Computed values

Task: estimate the PBEsol+D3 result for CuAgSn₂N₂O₂ (Pm, #6).
Answer: near-Fermi-level density of states (DOS, window half-width ≈ 0.2 eV) 0.048 states/eV per atom

Task: estimate the DFT (PBEsol) result for BaRh₂Sb₂ (barium rhodium antimonide) (I4/mmm, #139) (remark: without LO-TO splitting).
Answer: highest optical phonon frequency at Γ 223 cm⁻¹

Task: estimate the HSE06 hybrid DFT result for KRuF₆ (potassium ruthenium fluoride) (R-3, #148).
Answer: volume 22.5 Å³/atom

Task: estimate the r2SCAN+D3(BJ) result for Zr₂SSeTe₂ (P3m1, #156) (uniaxially strained by -0.5% along [11-20]).
Answer: lattice parameter a 3.852 angstrom, unit-cell parameter c 12.85 angstrom, ρ 5.534 g/cm³, average nearest-neighbour interatomic distance 2.714 angstrom, shortest Zr nearest-neighbour distance 2.561 angstrom and d_max from Zr to its first coordination shell 2.908 angstrom